Calculations on an In atom (bonded to 4 O; 3.52 Å from the defect) at an O vacancy (charge 0; the missing O was bonded to 2 In, 1 Ga and 1 Zn; nearest metals Zn at 1.8 Å, In at 1.9 Å, In at 2.7 Å, Ga at 3.3 Å and Ga at 3.5 Å) in a-InGaZnO4 cooled at a rate of 270 × 10¹² K/s with HSE06 on r2SCAN geometries (remark: such values missed their lab check, which had only other elements; a learned potential made the glass; includes a lasting rearrangement of the glass) yield a quadrupole coupling C_Q of ¹¹⁵In of -144 MHz.